DFT results

bare C54-phase TiSi2(001), F atom (bonded to W; F-W 1.90 Å) of intact adsorbed WF6, adsorption density 0.64 nm⁻²
functional: r2SCAN ΔSCF on r2SCAN+rVV10 geometries
remark: its lab check passed, but had no case like this; the thin slab distorts; the surface is metastable, as it has a lower form; at best metastable, as a reacted form is lower
Fermi-referenced F 1s XPS binding energy calibrated to a single measured peak: 682.81 eV

adsorbate-free Ru(0001), F atom (in F4W; bonded to W; one of 2 alike) of the adsorbed product of the step WF5* → WF4* + F* (earlier: WF6 dissociates at its bond to F), adsorption density 0.99 nm⁻²
functional: PBEsol ΔSCF on r2SCAN+rVV10 geometries
remark: its lab check passed, but had no case like this; the product may have lower forms
Fermi-referenced F 1s XPS binding energy calibrated to a single measured peak: 684.69 eV

hydroxylated α-Al2O3(0001), with 15.3 bridging OH per nm², F atom (in F4Mo; bonded to Mo; accepting an H bond from O; one of 4 alike) of the adsorbed product of the step O-H* + O-MoF5* → (O)2MoF4* + HF (earlier: MoF6 binds at O-H and loses F as HF), coverage 0.73 per nm²
functional: HSE06 ΔSCF on r2SCAN+rVV10 geometries
remark: its lab check passed, but had no case like this; the product may have lower forms
fluorine 1s ionisation energy referred to the adsorbate-free surface's vacuum level after calibration against a single measured line: 688.24 eV

Si(100)-(2×1) with the dangling bond of every dimer atom saturated by one F, F atom (bonded to Si of the surface; one of 2 alike) of reacted F2 (split into 2 × F (on Si)), adsorption density 0.85 nm⁻²
functional: r2SCAN ΔSCF on r2SCAN+rVV10 geometries
remark: other products may be lower
fluorine 1s ionisation energy referred to the adsorbate-free surface's vacuum level after calibration against a single measured line: 692.10 eV

α-cristobalite SiO2(101) with 2.4 OSiMe3 and 2.4 OH per nm², F atom (bonded to Si of the surface) of reacted F2 (split into F (on Si) and CH3F (with CH3 from the slab, with no bond to the surface)), coverage 0.61 per nm²
functional: r2SCAN ΔSCF on r2SCAN+rVV10 geometries
remark: its lab check passed, but had no case like this; one of several forms of this termination; other products may be lower
fluorine 1s ionisation energy referred to the adsorbate-free surface's vacuum level after calibration against a single measured line: 691.26 eV

bare TiN(100), F atom (bonded to Hf, and to Ti of the surface; one of 4 alike) of intact adsorbed HfF4, coverage 0.86 per nm²
functional: PBEsol ΔSCF on r2SCAN+rVV10 geometries
remark: its lab check passed, but had no case like this
Fermi-referenced F 1s XPS binding energy calibrated to a single measured peak: 685.75 eV

adsorbate-free W(110), F atom (bonded to 2 W of the surface) of reacted MoF6 (split into F4Mo (on W) and 2 × F (on W)), adsorption density 0.88 nm⁻²
functional: r2SCAN ΔSCF on r2SCAN+rVV10 geometries
remark: its lab check passed, but had no case like this; other products may be lower
Fermi-referenced F 1s XPS binding energy calibrated to a single measured peak: 684.35 eV

O(2×1)/Mo(110) with threefold-hollow adsorption at θ_O = 0.5, F atom (bonded to Si; F-Si 1.57 Å; one of 2 alike) of intact adsorbed SiF4, adsorption density 0.89 nm⁻²
functional: r2SCAN ΔSCF on r2SCAN+rVV10 geometries
remark: its lab check passed, but had no case like this; partly dissociated, with a bond stretched by over 18%; at best metastable, as a reacted form is lower
Fermi-referenced F 1s XPS binding energy calibrated to a single measured peak: 686.18 eV

(0001) surface of β-Si3N4 with NH2 and NH coverages of 6.0 and 6.0 nm⁻², F atom (bonded to Si of the surface; accepting an H bond from N) of reacted XeF2 (split into Xe (with no bond to the surface), F (with no bond to the surface) and F (on Si)), adsorption density 0.67 nm⁻²
functional: r2SCAN ΔSCF on r2SCAN+rVV10 geometries
remark: its lab check passed, but had no case like this; other products may be lower
fluorine 1s ionisation energy referred to the adsorbate-free surface's vacuum level after calibration against a single measured line: 689.67 eV

amorphous HfO2 with 6.7 OH per nm², F atom (bonded to B, and to Hf of the surface) of intact adsorbed BF3, coverage 0.84 per nm²
functional: HSE06 ΔSCF on r2SCAN+rVV10 geometries
remark: its lab check passed, but had no case like this; one small patch, and a learned potential made the glass; a bond of the surface opens
fluorine 1s ionisation energy referred to the adsorbate-free surface's vacuum level after calibration against a single measured line: 690.68 eV

CoSi2(111) (bare, Si-Co-Si termination), F atom (in F3S; bonded to S; one of 3 alike) of reacted SF6 (split into F3S (on Co) and 3 × F (on Si)), adsorption density 0.91 nm⁻²
functional: PBEsol ΔSCF on r2SCAN+rVV10 geometries
remark: its lab check passed, but had no case like this; other products may be lower
Fermi-referenced F 1s XPS binding energy calibrated to a single measured peak: 686.36 eV

bare a-InGaZnO4, F atom (bonded to Zn and In of the surface) of reacted NF3 (split into NO (with O from the slab, on O), F (on In and Zn) and 2 × F (on Ga)), adsorption density 0.86 nm⁻²
functional: r2SCAN ΔSCF on r2SCAN+rVV10 geometries
remark: its lab check passed, but had no case like this; one small patch, and a learned potential made the glass; other products may be lower
fluorine 1s ionisation energy referred to the adsorbate-free surface's vacuum level after calibration against a single measured line: 690.88 eV

clean RuAl(110) surface, F atom (bonded to Al and Ru of the surface) of reacted WF6 (split into F4W (on Al and Ru) and 2 × F (on Al and Ru)), adsorption density 1.00 nm⁻²
functional: RPBE ΔSCF on r2SCAN+rVV10 geometries
remark: its lab check passed, but had no case like this; other products may be lower
Fermi-referenced F 1s XPS binding energy calibrated to a single measured peak: 684.15 eV

clean (-111) face of ZrO2 in the monoclinic phase, F atom (in F5W; bonded to W; 2.6 Å above the adsorbate-free surface's top heavy atom; one of 2 alike) of reacted WF6 (split into F5W (on O and Zr) and F (on Zr)), adsorption density 0.75 nm⁻²
functional: PBEsol ΔSCF on r2SCAN+rVV10 geometries
remark: its lab check passed, but had no case like this; other products may be lower
fluorine 1s ionisation energy referred to the adsorbate-free surface's vacuum level after calibration against a single measured line: 689.75 eV

fluorinated wurtzite ZnO(10-10), with 11.9 F per nm², surface F atom (bonded to 2 Zn; 0.6 Å below the surface's top heavy atom; one of 4 alike)
functional: HSE06 ΔSCF on r2SCAN+rVV10 geometries
remark: its lab check passed, but had no case like this; the surface is metastable, as it has a lower form
F 1s ionization potential (IP, relative to vacuum, aligned to one experimental line): 691.16 eV

AlN(0001) with NH3 adsorbed on a quarter of the first-layer Al atoms and NH2 on all the others, F atom (in C4HF5; bonded to C; F-C 1.39 Å; one of 3 alike) of reacted hexafluorobutadiene (split into C4HF5 (with H from the slab, on N) and F (with no bond to the surface)), adsorption density 1.00 nm⁻²
functional: r2SCAN ΔSCF on r2SCAN+rVV10 geometries
remark: its lab check passed, but had no case like this; the slab has an unscreened polarization field; the slab's own field lowers the top's lines by roughly 0.55 eV against the substrate's; other products may be lower
fluorine 1s ionisation energy referred to the adsorbate-free surface's vacuum level after calibration against a single measured line: 690.17 eV

bare Ge(100), with buckled dimers (p(2×2)), F atom (bonded to Ge of the surface; one of 2 alike) of reacted F2 (split into 2 × F (on Ge)), coverage 0.78 per nm²
functional: HSE06 ΔSCF on r2SCAN+rVV10 geometries
remark: other products may be lower
fluorine 1s ionisation energy referred to the adsorbate-free surface's vacuum level after calibration against a single measured line: 688.61 eV

gaseous tetrakis(trifluorophosphine)nickel (Ni(PF3)4), F atom (bonded to P; one of 12 alike), free molecule
functional: PBEsol ΔSCF on r2SCAN+rVV10 geometries
remark: its lab check passed, but lacked some of these elements
F 1s ionization potential (IP, relative to vacuum, aligned to one experimental line): 693.84 eV
F 1s BE shift (reference: F attached to H in HF vapor): -0.47 eV

hydroxylated anatase TiO2(001) at a terminal OH coverage of 4.7 nm⁻², F atom (in F5Mo; bonded to Mo; one of 3 alike) of reacted MoF6 (split into F5MoO (with O from the slab, on Ti) and F (on Ti)), adsorption density 0.78 nm⁻²
functional: HSE06 ΔSCF on r2SCAN+rVV10 geometries
remark: its lab check passed, but had no case like this; the real surface's full reconstruction is left out; other products may be lower; less sure, as electrons probably drifted into a level that the hole pulls down
fluorine 1s ionisation energy referred to the adsorbate-free surface's vacuum level after calibration against a single measured line: 691.57 eV

adsorbate-free Ir(111), F atom (bonded to Ir of the surface; one of 3 alike) of reacted SF6 (split into F3S (on Ir) and 3 × F (on Ir)), adsorption density 0.98 nm⁻²
functional: PBEsol ΔSCF on r2SCAN+rVV10 geometries
remark: its lab check passed, but had no case like this; other products may be lower
Fermi-referenced F 1s XPS binding energy calibrated to a single measured peak: 682.14 eV

clean NiAl(110) surface, F atom (in F5W; bonded to W; one of 2 alike) of reacted WF6 (split into F5W (on Al and Ni) and F (on Al)), adsorption density 1.08 nm⁻²
functional: PBEsol ΔSCF on r2SCAN+rVV10 geometries
remark: its lab check passed, but had no case like this; other products may be lower
Fermi-referenced F 1s XPS binding energy calibrated to a single measured peak: 684.59 eV

adsorbate-free Cu(111), F atom (bonded to Mo; F-Mo 1.83 Å; one of 2 alike) of intact adsorbed MoF6, adsorption density 1.14 nm⁻²
functional: PBEsol ΔSCF on r2SCAN+rVV10 geometries
remark: its lab check passed, but had no case like this; a charge-transfer final state, so the main line may lie higher
Fermi-referenced F 1s XPS binding energy calibrated to a single measured peak: 683.72 eV

MIM capacitor with TiN(001) electrodes, amorphous HfO2 and amorphous SiO2 dielectrics and 1.7 added O per nm², added F atom (bonded to 1 Ti at 1.98 Å and 1 Hf at 2.14 Å with an angle of 103°; 1.8 Å into the amorphous HfO2 from the electrode's outer plane) at interstitial F (1.8 Å into the amorphous HfO2 from the electrode's outer plane) in a stack
functional: LAK ΔSCF on r2SCAN geometries
remark: atoms' shifts narrowly missed their lab check; one small model of the interface; includes a wider rearrangement of the stack; the oxide's binding energies are probably too high
XPS binding energy of F 1s with respect to the Fermi level, calibrated to a single experimental line: 685.12 eV

TiN(001)/monoclinic HfO2(010)/TiN(001) capacitor, added F atom (bonded to 2 Hf at 2.10 to 2.34 Å and 1 Ti at 2.17 Å; 2.1 Å into the monoclinic HfO2(010) from the electrode's outer plane) at F on O's site (2.1 Å into the monoclinic HfO2(010) from the electrode's outer plane) in a stack
functional: PBEsol ΔSCF on r2SCAN geometries
remark: atoms' shifts narrowly missed their lab check; one small model of the interface; the stack has a lower, rebuilt form; includes a wider rearrangement of the stack; atoms move off their sites; the oxide's binding energies are probably too high
XPS binding energy of F 1s with respect to the Fermi level, calibrated to a single experimental line: 686.12 eV